DFT results

Compound; Space group; Case; Theory; Remark; Result
BiVO4; Pbcn; -; G0W0 from r2SCAN (with r2SCAN's spin-orbit coupling added); -; "calculated direct QP gap (G₀W₀+SOC) 3.87 eV; calculated energy of the minimum direct gap above E_g in G₀W₀ with SO coupling 0.07 eV"
orthorhombic Ti3Rh5; Pbam, #55; -; r2SCAN; -; enthalpy of formation -0.8 eV atom⁻¹
tetragonal BaMgO2; P4/mmm, #123; -; HSE06; -; calculated smallest direct band-gap energy E_g,dir 2.13 eV
Co3Pt5; Cmmm; interstitial Zn; r2SCAN; with one Co atom pushed out of its site; "intercalation voltage for one added Zn atom -0.77 V; excess volume of the cell with one added Zn atom over the pristine cell 14.3 Å^3"